crystal  symmetry  case  functional  remark  result
Au5Ag2Cu  #12  -  r2SCAN  -  lattice constant a 5.720 Å; lattice constant b 5.720 Å; lattice constant c 8.669 Å
Ga2Al3Sb5  #119  (100) slab, slab thickness = 6.5 Å  HISS  -  electron affinity 4.65 eV
tin arsenide (SnAs)  #194  (10-10) slab, slab thickness = 3.4 Å  HISS  -  computed band gap 0.00 eV
BaCuSi  P-6m2  (11-20) surface, 6.2 Å film  r2SCAN+SOC  -  work function 2.68 eV
Ba2CaPd3O6  #69  Sr_Ba (8-fold site), with 25% strontium  RS-DDH  -  computed widest gap near the Fermi level 3.344 eV; computed gap between filled and empty levels 3.344 eV
Co3NiB4  #8  -  PBEsol  -  computed band gap 0.00 eV
Sc5AlN6  #47  neutral Va_Sc (site 1 of 3), 48-atom cell, μi = μi(pure element)  SevenNet-l3i5 (machine-learned potential)  -  formation energy 7.67 eV
Nb10AgAu  #12  -  PBEsol  -  volume 17.3 Å³ per atom
Ba3Ti2SnO9  P-3m1  neutral O vacancy (next to 2 Ti), 30-atom cell  HSE06  doubtful: the moment doesn't fit the electron count, so bands are partly filled on this k-mesh  computed widest gap near the Fermi level 2.177 eV; computed gap between filled and empty levels 0.000 eV; net spin moment of the cell 1.5 μB; largest spin moment on one atom 0.244 μB
TaMoS2Se2  P2/m  -  r2SCAN  -  density of states within about 0.4 eV of the Fermi level 0.472 states/eV per atom
Cd2ZnS2Te  #44  (010) slab, slab thickness = 4.2 Å  r2SCAN+D4+SOC  doubtful: it includes the strain energy of another functional's geometry  surface energy 0.41 J/m²
In3AlN3As  #6  with +2.4% equibiaxial strain parallel to (100) in the ordered crystal's frame  PBEsol  -  lattice constant a 5.774 Å; lattice constant b 3.747 Å; lattice constant c 6.414 Å
SrPbSe2  #123  (110) slab, slab thickness = 15.4 Å  HSE06  doubtful  surface energy 0.19 J/m²
La3Pt4Ge2  #12  (110) slab, slab thickness = 8.0 Å  BEEF-vdW  -  density of states within about 0.2 eV of the Fermi level 0.726 states/eV per atom
LiLuSTe  P3m1  (11-20) surface, 6.1 Å film  r2SCAN  -  ionization potential 5.20 eV
WRhPt  I4mm  (100) surface, 4.1 Å film  LDA  -  density of states within about 0.2 eV of the Fermi level 1.014 states/eV per atom